At the DFT (r2SCAN) level, Sc4GeSe3 in P2/c (-2% biaxial strain in the (001) plane) shows a N(E) within ~0.4 eV of E_F of 0.409 states/eV per atom, an energy relative to the unstrained structure of 7.815 meV/atom and a ⟨σ_∥⟩ (tension positive) of -3.003 GPa. According to hybrid DFT (HSE06), CuAlCo4Ti2 in P4/mmm (at p = 10 GPa) has a N(E) within ~0.4 eV of E_F of 0.178 states/eV per atom. At the v2-sregTM level, Cu8AuPd5 in Amm2 (at p = 10 GPa) shows a N(E) within ~0.4 eV of E_F of 0.396 states/eV per atom. At the DFT (LDA) level, Al6Ag5 in Immm shows a N(E) within ~0.4 eV of E_F of 0.340 states/eV per atom. According to MVS, C12H12Br2Cl2AgN2 in P-1 has a N(E) within ~0.4 eV of E_F of 0.091 states/eV per atom. According to mBEEF, Fe2Co3Sn in P-3m1 has a N(E) within ~0.4 eV of E_F of 0.425 states/eV per atom, a spin polarisation near the Fermi level of -31.88 % and a largest local spin magnetic moment μ_spin of 3.091 Bohr magnetons. According to DFT (LDA), MnGa2Al6 in P-62c has a N(E) within ~0.4 eV of E_F of 0.318 states/eV per atom. According to DFT (r2SCAN), Al7Cu2Ni3Co2 in Amm2 (under biaxial strain of -3% in the (010) plane) has a N(E) within ~0.4 eV of E_F of 0.346 states/eV per atom, an energy relative to the unstrained structure of 27.44 meV/atom and a ⟨σ_∥⟩ (tension positive) of -13.10 GPa. According to hybrid DFT (HSE06), Ta4CrW3N4 in I4mm (-1.5% biaxial strain in the (001) plane) has a N(E) within ~0.4 eV of E_F of 0.219 states/eV per atom and a ⟨σ_∥⟩ (tension positive) of -11.17 GPa. At the DFT-PBEsol level, Be5Fe in F-43m (spins alternating (111) planes) shows a N(E) within ~0.4 eV of E_F of 0.619 states/eV per atom, a largest local spin magnetic moment μ_spin of 1.150 Bohr magnetons and an energy difference E − E(FM start) of 41.68 meV per Fe atom. According to hybrid DFT (HSE06), CuPbSrO2F2 in Cmcm has a N(E) within ~0.4 eV of E_F of 0.093 states/eV per atom. At the hybrid DFT (HSE06) level, VBaO3 in Cmmm shows a N(E) within ~0.4 eV of E_F of 0.295 states/eV per atom. According to hybrid DFT (HSE06), W2V6Ti3Ta in R3m has a N(E) within ~0.4 eV of E_F of 1.270 states/eV per atom. According to mBEEF, PbCu2BeSe4 in Aem2 has a N(E) within ~0.4 eV of E_F of 0.337 states/eV per atom. At the v2-sregTM level, MnCr4AgSe8 in F-43m shows a N(E) within ~0.4 eV of E_F of 0.249 states/eV per atom, a spin polarisation near the Fermi level of 85.95 % and a largest local spin magnetic moment μ_spin of 4.087 Bohr magnetons. According to hybrid DFT (HSE06), TaO in I-4m2 has a N(E) within ~0.4 eV of E_F of 0.520 states/eV per atom.